1. CuAuReCl6 in R3: rSCAN largest atomic spin magnetic moment 2.181 μB
2. Cd3B2Sn3C2 in P-6m2, No. 187: PET-OMAD-S (machine-learned potential) C44 25.03 GPa, Voigt-Reuss-Hill Poisson ratio ν_VRH 0.337, longitudinal acoustic velocity (polycrystalline average) 4.292 km/s, polycrystalline transverse sound velocity 2.131 km/s, θD from the mean sound velocity 274.3 K